DFT results

- Mo(110), with half a layer of O in threefold hollows (2×1), C atom (in C4H10AlO; bonded to H, O and 2 C) of reacted AlMe2(OiPr) (split into C4H10AlO (on Mo and O) and CH3 (on Mo)), coverage 0.89 per nm²: RPBE ΔSCF on r2SCAN+rVV10 geometries (remark: its lab check passed, but had no case like this; other products may be lower) C 1s binding energy (referenced to the Fermi level, calibrated to one measured line) 286.41 eV
- gaseous AsCl2(OiPr): PBE0-D3(BJ) μ 1.63 D, E_HOMO -8.44 eV, computed H-L gap 7.08 eV, ZPE correction to the electronic energy 265.9 kJ/mol, standard molar entropy at 298 K 410 J/(mol K), harmonic IR peak position of the most intense band 980 cm⁻¹
- gaseous B(vinyl)2, name: divinylboron: ωB97M-V//ωB97X-D3(BJ) (remark: not checked against measurements) vertical ionization potential 6.26 eV, first adiabatic ionization energy 6.17 eV, electron affinity (vertical) 0.11 eV, adiabatic electron affinity 0.53 eV, anion vertical electron detachment energy (VEDE) 0.85 eV
- reaction CpH* → (Cp)* + H* on Al-terminated γ-TiAl(110): rev-vdW-DF2 TS C···H distance (bond cleavage) 1.46 angstrom, magnitude of the imaginary frequency at the transition state in the rigid-slab approximation 1171 cm⁻¹, net atomic Bader charges summed over the adsorbate in the transition state -0.59 e, ZPVE correction to the forward barrier height -0.18 eV